Compound & Symmetry & System & Functional & Remark & Result \\
\hline
yttrium scandium aluminum nitride Y$_2$ScAlN$_4$ & P2/m, monoclinic & - & HSE03 & - & calculated bandgap 1.04 eV \\
tetragonal BaTiO$_3$ & P4mm, tetragonal & +0.5% biaxial strain in the (100) plane & r2SCAN+SOC & - & elastic strain energy 0.445 meV atom⁻¹; ⟨σ$_∥$⟩ (tension positive) 1.087 GPa \\
Sn$_2$GeAl$_5$ & P3m1, trigonal & - & PET-MAD-S 1.6 (machine-learned potential) & - & arithmetic mean of the Voigt and Reuss shear moduli 13.40 GPa; E$_{Hill}$ 37.23 GPa; elastic modulus C$_{11}$ 72.52 GPa; elastic modulus C$_{12}$ 46.92 GPa; elastic modulus C$_{13}$ 40.99 GPa; elastic modulus C$_{33}$ 101.9 GPa \\
ruthenium cobalt palladium silicide RuCoPdSi$_6$ & Imm2, orthorhombic & - & PET-OMat-S (machine-learned potential) & - & bulk modulus B 144 GPa \\
LaGe2TaO6 & C2/m & - & MACE-MPA-0 (machine-learned potential) & - & bulk modulus B 82 GPa \\
niobium titanium oxide Nb$_3$TiO$_8$ & P$\bar{4}$3m, cubic & - & MACE-MPA-0 (machine-learned potential) & - & formation energy -2.62 eV/atom \\
gold indium antimonide Au$_2$In$_3$Sb & R3m, rhombohedral & +2% biaxial strain in the (0001) plane, other dimensions held & PBEsol & doubtful & elastic strain energy 9.177 meV atom⁻¹ \\
Na$_3$BrI$_2$ & P$\bar{3}$m1, trigonal & +1% biaxial strain in the (0001) plane & PBE & - & average volume per atom 32.5 A^3/atom \\